Calculated properties

With DFT-PBE, we obtain for Ni3Y3Sb4 (I-43d, #220) a formation energy of -0.81 eV per atom.